Simulation summary

[r2SCAN meta-GGA] Y8PtIn3 (P63mc): PDOS(EF) of yttrium 4d orbitals per eV per atom of Y = 0.58, PDOS(EF) of platinum 5d orbitals per eV per atom of Pt = 0.13, PDOS(EF) of indium 5s orbitals per eV per atom of In = 0.008, PDOS(EF) of indium 5p orbitals per eV per atom of In = 0.18
[r2SCAN meta-GGA] Y4AuGaO (Cmcm): PDOS(EF) of yttrium 4d orbitals per eV per atom of Y = 0.15, PDOS(EF) of gold 5d orbitals per eV per atom of Au = 0.013, PDOS(EF) of gallium 4s orbitals per eV per atom of Ga = 0.002, PDOS(EF) of gallium 4p orbitals per eV per atom of Ga = 0.090, PDOS(EF) of oxygen 2p orbitals per eV per atom of O = 0.006
[r2SCAN meta-GGA] HfPdAuZn (F-43m): PDOS(EF) of hafnium 5d orbitals per eV per atom of Hf = 1.05, PDOS(EF) of palladium 4d orbitals per eV per atom of Pd = 0.25, PDOS(EF) of gold 5d orbitals per eV per atom of Au = 0.12, PDOS(EF) of zinc 3d orbitals per eV per atom of Zn = 0.007
[r2SCAN meta-GGA] RhPdZn6 (Fmmm): PDOS(EF) of rhodium 4d orbitals per eV per atom of Rh = 0.55, PDOS(EF) of palladium 4d orbitals per eV per atom of Pd = 0.17, PDOS(EF) of zinc 3d orbitals per eV per atom of Zn = 0.009
[r2SCAN meta-GGA] Hf2Ta2Ir (I4/mmm): PDOS(EF) of hafnium 5d orbitals per eV per atom of Hf = 0.72, PDOS(EF) of tantalum 5d orbitals per eV per atom of Ta = 0.98, PDOS(EF) of iridium 5d orbitals per eV per atom of Ir = 0.44
[r2SCAN meta-GGA] MgIn3Sn4 (P4/mmm): PDOS(EF) of indium 5s orbitals per eV per atom of In = 0.15, PDOS(EF) of indium 5p orbitals per eV per atom of In = 0.22, PDOS(EF) of tin 5s orbitals per eV per atom of Sn = 0.073, PDOS(EF) of tin 5p orbitals per eV per atom of Sn = 0.47
[r2SCAN meta-GGA] Mg2Pt9Cu (P4/mmm): PDOS(EF) of platinum 5d orbitals per eV per atom of Pt = 0.88, PDOS(EF) of copper 3d orbitals per eV per atom of Cu = 0.28
[r2SCAN meta-GGA] RhPt3Si4 (Pm): PDOS(EF) of rhodium 4d orbitals per eV per atom of Rh = 0.30, PDOS(EF) of platinum 5d orbitals per eV per atom of Pt = 0.19, PDOS(EF) of silicon 3p orbitals per eV per atom of Si = 0.15
[r2SCAN meta-GGA] Sr2Cu4Zn5 (C2/m): PDOS(EF) of strontium 4d orbitals per eV per atom of Sr = 0.69, PDOS(EF) of copper 3d orbitals per eV per atom of Cu = 0.076, PDOS(EF) of zinc 3d orbitals per eV per atom of Zn = 0.007
[r2SCAN meta-GGA] ScZr3Ni2 (Pmc21): PDOS(EF) of scandium 3d orbitals per eV per atom of Sc = 0.63, PDOS(EF) of zirconium 4d orbitals per eV per atom of Zr = 0.84, PDOS(EF) of nickel 3d orbitals per eV per atom of Ni = 0.33
[r2SCAN meta-GGA] Hf2Co3Ru (P63/mmc): PDOS(EF) of hafnium 5d orbitals per eV per atom of Hf = 0.47, PDOS(EF) of cobalt 3d orbitals per eV per atom of Co = 0.77, PDOS(EF) of ruthenium 4d orbitals per eV per atom of Ru = 0.54
[r2SCAN+rVV10] LiY2Te3 (Immm): PDOS(EF) of yttrium 4d orbitals per eV per atom of Y = 0.85, PDOS(EF) of tellurium 5s orbitals per eV per atom of Te = 0.002, PDOS(EF) of tellurium 5p orbitals per eV per atom of Te = 0.069
[r2SCAN+rVV10] KAg2IrBr8 (P-1): PDOS(EF) of silver 4d orbitals per eV per atom of Ag = 0.53, PDOS(EF) of iridium 5d orbitals per eV per atom of Ir = 0.73, PDOS(EF) of bromine 4p orbitals per eV per atom of Br = 0.44
[r2SCAN meta-GGA] Mn4FeC2 (C2): PDOS(EF) of manganese 3d orbitals per eV per atom of Mn = 0.59, PDOS(EF) of iron 3d orbitals per eV per atom of Fe = 0.52, PDOS(EF) of carbon 2p orbitals per eV per atom of C = 0.14
[r2SCAN+rVV10] SrInSnBi (Pmmm): PDOS(EF) of bismuth 6p orbitals per eV per atom of Bi = 0.34
[r2SCAN meta-GGA] HfFeIrSn (F-43m): PDOS(EF) of hafnium 5d orbitals per eV per atom of Hf = 0.22, PDOS(EF) of iron 3d orbitals per eV per atom of Fe = 0.77, PDOS(EF) of iridium 5d orbitals per eV per atom of Ir = 0.23, PDOS(EF) of tin 5s orbitals per eV per atom of Sn = 0.016, PDOS(EF) of tin 5p orbitals per eV per atom of Sn = 0.12
[r2SCAN meta-GGA] SrSc4Pd5 (P4/mmm): PDOS(EF) of strontium 4d orbitals per eV per atom of Sr = 0.64, PDOS(EF) of scandium 3d orbitals per eV per atom of Sc = 0.64, PDOS(EF) of palladium 4d orbitals per eV per atom of Pd = 0.13
[r2SCAN meta-GGA] NbV2Ir (Ama2): PDOS(EF) of niobium 4d orbitals per eV per atom of Nb = 0.37, PDOS(EF) of vanadium 3d orbitals per eV per atom of V = 0.65, PDOS(EF) of iridium 5d orbitals per eV per atom of Ir = 0.23
[r2SCAN meta-GGA] Rh4Pt2In2B (I4/mmm): PDOS(EF) of rhodium 4d orbitals per eV per atom of Rh = 1.25, PDOS(EF) of platinum 5d orbitals per eV per atom of Pt = 0.71, PDOS(EF) of indium 5s orbitals per eV per atom of In = 0.12, PDOS(EF) of indium 5p orbitals per eV per atom of In = 0.089, PDOS(EF) of boron 2p orbitals per eV per atom of B = 0.12
[r2SCAN meta-GGA] MgPd6As2 (C2/m): PDOS(EF) of palladium 4d orbitals per eV per atom of Pd = 0.26, PDOS(EF) of arsenic 4s orbitals per eV per atom of As = 0.069, PDOS(EF) of arsenic 4p orbitals per eV per atom of As = 0.40
[r2SCAN meta-GGA] Pd8In2As (P4/mmm): PDOS(EF) of palladium 4d orbitals per eV per atom of Pd = 0.17, PDOS(EF) of indium 5s orbitals per eV per atom of In = 0.13, PDOS(EF) of indium 5p orbitals per eV per atom of In = 0.14, PDOS(EF) of arsenic 4s orbitals per eV per atom of As = 0.021, PDOS(EF) of arsenic 4p orbitals per eV per atom of As = 0.28
[r2SCAN+rVV10] TaS2 (R-3m): PDOS(EF) of tantalum 5d orbitals per eV per atom of Ta = 0.97, PDOS(EF) of sulfur 3p orbitals per eV per atom of S = 0.17
[r2SCAN meta-GGA] Heusler Ru2TiAl (Fm-3m): PDOS(EF) of ruthenium 4d orbitals per eV per atom of Ru = 0.98, PDOS(EF) of titanium 3d orbitals per eV per atom of Ti = 0.66, PDOS(EF) of aluminum 3p orbitals per eV per atom of Al = 0.50
[r2SCAN meta-GGA] CoIr3 (C2/m): PDOS(EF) of cobalt 3d orbitals per eV per atom of Co = 1.02, PDOS(EF) of iridium 5d orbitals per eV per atom of Ir = 0.66